NaCl-type yttrium phosphide; r2SCAN; plasma energy in r2SCAN 1.69 eV; resistivity at 300 K of a square wire 8 nm wide in r2SCAN 131.8 μΩ cm; phonon-limited resistivity at 77 K by Ziman's formula in r2SCAN 2.62 μΩ cm; rise of the phonon-limited resistivity with temperature at 300 K in r2SCAN 0.41 % per K; Drude lifetime of the electrons at 300 K in r2SCAN 49.6 fs; ratio of the highest to the lowest resistivity by direction in r2SCAN 1
LiNiH3 (space group Pm-3m); r2SCAN; plasma energy in r2SCAN 6.27 eV; resistivity at 300 K of a square wire 8 nm wide in r2SCAN 8.2 μΩ cm; phonon-limited resistivity at 77 K by Ziman's formula 0.12 μΩ cm; rise of the phonon-limited resistivity with temperature at 300 K in r2SCAN 0.67 % per K; Drude lifetime of the electrons at 300 K in r2SCAN 34.6 fs; ratio of the highest to the lowest resistivity by direction in r2SCAN 1
rock-salt ScBi (space group Fm-3m); r2SCAN; plasma energy in r2SCAN 2.48 eV; resistivity at 300 K of a square wire 8 nm wide in r2SCAN 68.7 μΩ cm; phonon-limited resistivity at 77 K by Ziman's formula in r2SCAN 2.97 μΩ cm; rise of the phonon-limited resistivity with temperature at 300 K in r2SCAN 0.36 % per K; Drude lifetime of the electrons at 300 K in r2SCAN 40.7 fs; ratio of the highest to the lowest resistivity by direction in r2SCAN 1
1H-AlCaSi; r2SCAN; plasma energy in r2SCAN 4.34 eV; resistivity at 300 K of a square wire 8 nm wide in r2SCAN 51.5 μΩ cm; phonon-limited resistivity at 77 K by Ziman's formula in r2SCAN 9.40 μΩ cm; rise of the phonon-limited resistivity with temperature at 300 K in r2SCAN 0.352 % per K; Drude lifetime of the electrons at 300 K 5.5 fs; ratio of the highest to the lowest resistivity by direction in r2SCAN 3.18
Al2Au2Sr (space group P4/nmm, no. 129); r2SCAN; plasma energy in r2SCAN 5.01 eV; resistivity at 300 K of a square wire 8 nm wide in r2SCAN 31.9 μΩ cm; phonon-limited resistivity at 77 K by Ziman's formula in r2SCAN 4.74 μΩ cm; rise of the phonon-limited resistivity with temperature at 300 K in r2SCAN 0.35 % per K; Drude lifetime of the electrons at 300 K in r2SCAN 8.0 fs; ratio of the highest to the lowest resistivity by direction 2.48
Ni6SiSb (space group P4/mmm, no. 123); r2SCAN; plasma energy in r2SCAN 3.12 eV; resistivity at 300 K of a square wire 8 nm wide in r2SCAN 37.3 μΩ cm; phonon-limited resistivity at 77 K by Ziman's formula in r2SCAN 3.19 μΩ cm; rise of the phonon-limited resistivity with temperature at 300 K in r2SCAN 0.369 % per K; Drude lifetime of the electrons at 300 K in r2SCAN 22.3 fs; ratio of the highest to the lowest resistivity by direction in r2SCAN 1.43
ThIn3 (space group Pm-3m); r2SCAN; plasma energy in r2SCAN 6.50 eV; resistivity at 300 K of a square wire 8 nm wide in r2SCAN 22.9 μΩ cm; phonon-limited resistivity at 77 K by Ziman's formula in r2SCAN 1.98 μΩ cm; rise of the phonon-limited resistivity with temperature at 300 K in r2SCAN 0.34 % per K; Drude lifetime of the electrons at 300 K in r2SCAN 12.3 fs; ratio of the highest to the lowest resistivity by direction in r2SCAN 1
Ir2LaB2C (space group I4/mmm, no. 139); r2SCAN; plasma energy in r2SCAN 4.78 eV; resistivity at 300 K of a square wire 8 nm wide in r2SCAN 27.8 μΩ cm; phonon-limited resistivity at 77 K by Ziman's formula in r2SCAN 2.35 μΩ cm; rise of the phonon-limited resistivity with temperature at 300 K in r2SCAN 0.397 % per K; Drude lifetime of the electrons at 300 K in r2SCAN 13.0 fs; ratio of the highest to the lowest resistivity by direction in r2SCAN 1.77
AcGe3 (space group P63/mmc, no. 194); r2SCAN; plasma energy in r2SCAN 5.84 eV; resistivity at 300 K of a square wire 8 nm wide in r2SCAN 18.6 μΩ cm; phonon-limited resistivity at 77 K by Ziman's formula in r2SCAN 6.45 μΩ cm; rise of the phonon-limited resistivity with temperature at 300 K in r2SCAN 0.346 % per K; Drude lifetime of the electrons at 300 K in r2SCAN 4.4 fs; ratio of the highest to the lowest resistivity by direction 4.60
VTiB2 (space group Amm2, no. 38); r2SCAN; plasma energy in r2SCAN 4.52 eV; resistivity at 300 K of a square wire 8 nm wide in r2SCAN 14.3 μΩ cm; phonon-limited resistivity at 77 K by Ziman's formula in r2SCAN 0.51 μΩ cm; rise of the phonon-limited resistivity with temperature at 300 K in r2SCAN 0.50 % per K; Drude lifetime of the electrons at 300 K 17.2 fs; ratio of the highest to the lowest resistivity by direction in r2SCAN 2.72
OsCePN (space group P4/nmm, no. 129); r2SCAN; plasma energy in r2SCAN 2.67 eV; resistivity at 300 K of a square wire 8 nm wide in r2SCAN 34.4 μΩ cm; phonon-limited resistivity at 77 K by Ziman's formula in r2SCAN 4.59 μΩ cm; rise of the phonon-limited resistivity with temperature at 300 K in r2SCAN 0.37 % per K; Drude lifetime of the electrons at 300 K in r2SCAN 24.1 fs; ratio of the highest to the lowest resistivity by direction in r2SCAN 148.24
InHgLu (space group P63mc, no. 186); r2SCAN; plasma energy in r2SCAN 2.54 eV; resistivity at 300 K of a square wire 8 nm wide in r2SCAN 57.2 μΩ cm; phonon-limited resistivity at 77 K by Ziman's formula in r2SCAN 5.39 μΩ cm; rise of the phonon-limited resistivity with temperature at 300 K in r2SCAN 0.343 % per K; Drude lifetime of the electrons at 300 K in r2SCAN 30.1 fs; ratio of the highest to the lowest resistivity by direction in r2SCAN 3.27